1. LaNiIrO6 (space group P312): r²SCAN+U shifted to the HSE06 gap real part of the refractive index at 589 nm with the electric field perpendicular to c 3.22, refractive index along the c axis at 589 nm 2.72
2. HgH2F5 (space group P1): r²SCAN+rVV10 shifted to the HSE06 gap na(589 nm) 1.56, RI at 589 nm (40° from the c axis) 1.90, principal refractive index at 589 nm (35° from b) 2.12
3. C5H5AuClNO (space group P-1): r²SCAN+rVV10 shifted to the HSE06 gap RI at 589 nm (44° from the c axis) 1.76, RI at 589 nm (vibration direction 35° from a) 2.00, RI at 589 nm (46° from the c axis) 2.20
4. BaCoOS (space group Cmcm): r²SCAN shifted to the HSE06 gap na(589 nm) 2.40, refractive index for 589 nm light polarised parallel to the b-axis 2.30, refractive index along the c axis at 589 nm 2.27
5. VAt2 (space group No. 164): r²SCAN+rVV10 shifted to the HSE06 gap real part of the refractive index at 589 nm with the electric field perpendicular to c 2.40, refractive index along the c axis at 589 nm 2.29
6. SrYb2O4 (space group No. 62): r²SCAN shifted to the HSE06 gap na(589 nm) 1.84, refractive index for 589 nm light polarised parallel to the b-axis 1.87, refractive index along the c axis at 589 nm 1.87
7. Rb2ScPu3O12 (space group No. 5): r²SCAN shifted to the HSE06 gap RI at 589 nm (vibration direction 27° from a) 2.17, RI at 589 nm (59° from the c axis) 2.31, refractive index for 589 nm light polarised parallel to the b-axis 2.65
8. LiAuThTe3 (space group No. 63): r²SCAN+rVV10 shifted to the HSE06 gap na(589 nm) 4.33, refractive index for 589 nm light polarised parallel to the b-axis 3.65, refractive index along the c axis at 589 nm 3.91